Computed values

PBEsol on r2SCAN+rVV10 geometries run on Ti-site-substituted CaTiO3 in the perovskite structure (1 Sn per 8 f.u.), stress-free, space group P1, pseudocubic axes a ≤ b ≤ c (remark: not checked against measurements) finished: a-axis Born effective charge averaged over the Sn atoms = 4.95 e, mean Born effective charge Z*_bb of Sn = 4.94 e, average dynamical effective charge of tin in the c direction = 5.02 e, a-axis Born effective charge averaged over the O atoms = -2.97 e, mean Born effective charge Z*_bb of O = -2.97 e, average dynamical effective charge of oxygen in the c direction = -2.95 e
PBEsol on r2SCAN+rVV10 geometries run on Sn-substituted anatase TiO2 (4 Sn on Ti sites per 8 formula units), stress-free P2221 structure, one SQS configuration, indexed on the ideal anatase cell with a ≤ b (remark: not checked against measurements) finished: a-axis Born effective charge averaged over the Sn atoms = 4.43 e, mean Born effective charge Z*_bb of Sn = 4.43 e, average dynamical effective charge of tin in the c direction = 4.63 e, a-axis Born effective charge averaged over the Ti atoms = 5.85 e, mean Born effective charge Z*_bb of Ti = 5.85 e, average dynamical effective charge of titanium in the c direction = 4.94 e
PBEsol on r2SCAN+rVV10 geometries run on anatase-type TiO2–SnO2 superlattice with (100) stacking, 1 and 1 cation planes in turn, stress-free, space group Pmma, the ideal anatase cell's axes (remark: not checked against measurements) finished: a-axis Born effective charge averaged over the Sn atoms = 3.98 e, mean Born effective charge Z*_bb of Sn = 4.14 e, average dynamical effective charge of tin in the c direction = 4.91 e, a-axis Born effective charge averaged over the Ti atoms = 6.62 e, mean Born effective charge Z*_bb of Ti = 6.09 e, average dynamical effective charge of titanium in the c direction = 4.80 e
PBEsol on r2SCAN+rVV10 geometries run on perovskite BaTiO3 with 4 Sn for Ti in 8 formula units, one quasi-random cell, stress-free, space group Cc, pseudocubic axes a ≤ b ≤ c (remark: not checked against measurements) finished: a-axis Born effective charge averaged over the Sn atoms = 4.77 e, mean Born effective charge Z*_bb of Sn = 4.80 e, average dynamical effective charge of tin in the c direction = 4.80 e, a-axis Born effective charge averaged over the O atoms = -2.70 e, mean Born effective charge Z*_bb of O = -2.68 e, average dynamical effective charge of oxygen in the c direction = -2.68 e